Computed values

According to HSE06-D3(BJ)//r2SCAN+rVV10 with a ωB97M-V cluster correction, the reaction Si-H* + AlMe2(OiPr) → Si-Me* + AlHMe(OiPr) (ligand's swap with surface hydrogen) on Si(100)-(2×1), with one H on each dimer atom (1.18 nm² cell) (remark: not checked against measurements) has an energy barrier relative to the adsorbed reactants of 1.17 eV, a saddle-point energy relative to the reactant asymptote of 0.55 eV, a back-reaction barrier from the surface-bound products of 0.98 eV and an overall activation energy (maximum energy increase from any state to any later state, including desorption) of 1.17 eV.

According to rev-vdW-DF2//r2SCAN+rVV10, the reaction O-H* + SiH4 → O-SiH3* + H2 (first ligand exchange) on amorphous SiO2 surface bearing 4.1 OH groups per nm² (1.45 nm² supercell) (remark: r2SCAN+rVV10 missed its lab check on barriers; one patch of a glass that a learned potential made) has an activation barrier relative to the adsorbed state of 1.48 eV, a ΔETS with reactants at infinite separation as reference of 1.17 eV, a reverse barrier height with respect to the products in their adsorbed state of 2.03 eV and an overall activation energy, largest rise from any state to a later one, with desorption included of 1.48 eV.

According to HSE06-D3(BJ)//r2SCAN+rVV10, the reaction SiH2Cl* → SiH2* + Cl* (decomposition of an adsorbed fragment; the group's Cl moves to a surface Si atom that is three or more bonds from its site, and its Si atom bonds to a surface Si atom that is two bonds from its site) at the two atoms of one dimer (Si-SiH2Cl and Ge-Cl) on otherwise clean Si(001)-2×1 (2.36 nm² cell) (remark: r2SCAN+rVV10 missed its lab check on barriers; a lower path may exist; a state with two lone dangling bonds may have a lower, spin-polarized form) has an activation energy Ea of 0.64 eV and a reverse reaction barrier of 1.18 eV.

At the r2SCAN+rVV10 level, the reaction Mo(PhEt)2 → Mo(PhEt)* + PhEt (Mo(PhEt)2 = bis(ethylbenzene)molybdenum) at a full inhibitor layer of butanal (bound by butanal → C4H8O*; 0.9 per nm²) on amorphous Si3N4 surface with 4.3 NH2 nm⁻² and 4.3 NH nm⁻² (surface cell area 1.16 nm²) (remark: not checked against measurements; crowded by its periodic images; from a constrained structure, not a true saddle; its edge-sharing tetrahedra may be unusually reactive; one patch of a glass that a learned potential made; the slab has a lower form) shows an activation energy from the adsorbed state of 1.48 eV.